DFT results

| Compound | System | Method | Remark | ΔE_seg (reference: most stable solute site in bulk Mo, negative = segregation favored) [eV] |
|---|---|---|---|---|
| diffusion of P along the Mo(110)–TiN(111) coincidence boundary, TiN being Ti-terminated | 14:13 heterointerface supercell, azimuthal angle 0.8°, misfit strain of 0.2% and -2.7% accommodated in TiN | DFT-PBEsol | the same calculation in r2SCAN missed its lab check; an idealized interface | -0.77 |
| H diffusion along the coincidence interface of Mo(110) with Ta-terminated WC-type TaN(0001) | matched at 15:14 surface cells, rotated by 0.4°, TaN strained by 1.4% and -0.7% | DFT-r2SCAN | this method missed its lab check; an idealized interface | -0.83 |
| B diffusion along the Σ11 (332)[1-10] symmetric tilt grain boundary in bcc Mo | - | RPBE | the same calculation in r2SCAN missed its lab check | -2.11 |